DFT results

With r2SCAN, we obtain for IrNiLaGe₂ (#119) a states at the Fermi level of 0.41 per eV per atom.